At the r2SCAN+rVV10 level, MgCuSn2As4 in I-4 shows a PDOS(E_F) of copper 3d orbitals per eV per atom of Cu of 0.54, a PDOS(E_F) of tin 5s orbitals per eV per atom of Sn of 0.011, a PDOS(E_F) of tin 5p orbitals per eV per atom of Sn of 0.097, a PDOS(E_F) of arsenic 4s orbitals per eV per atom of As of 0.017 and a PDOS(E_F) of arsenic 4p orbitals per eV per atom of As of 0.61.